trigonal Hg2STe in P3m1, no. 156 was studied in Stillinger-Weber (force field), where its lowest optical phonon frequency at Γ (imaginary shown as negative) equals 28.99 1/cm.
Within DFT-LDA, triclinic Bi3In2SbTe2 in P1, no. 1 (remark: doubtful: it includes the strain energy of another functional's geometry) is found to have a formation enthalpy of -0.1 eV atom⁻¹.
Within rVV10, hexagonal VO2 (vanadium dioxide) in P63mc, no. 186 is found to have a lowest optical phonon frequency at Γ (imaginary shown as negative) of -206.5 1/cm.
monoclinic GaClBrI in P21/m, no. 11 was studied in PET-MAD-S 1.6+D3(BJ) (machine-learned potential), where its volume equals 35 Å³ per atom.